Simulation summary

MnAs2S4 in C2/c by r2SCAN+rVV10 -> highest magnetic moment on any atom 4.08 μB, μ_0M_s 0.00 T, E(lowest non-FM order) − E(FM) -146 meV per magnetic atom